Q: What does rSCAN give for monoclinic HfO2 [P21/c, #14] (+3% [010]/[001] shear strain)?
A: The mean electron effective mass is 1.48 electron masses.

Q: What does LMBJ give for Mg2BeCd3Se6 [P3m1]?
A: The mean electron effective mass is 0.24 electron masses.

Q: What does PBEsol+D3(BJ) give for Be2SSe [I-42d] (remark: doubtful)?
A: The mean electron effective mass is 0.34 electron masses.

Task: estimate the r²SCAN result for BaSi7P10 [P1] (+1.6% biaxial strain in the (001) plane, other dimensions held).
Answer: mean electron effective mass 0.37 electron masses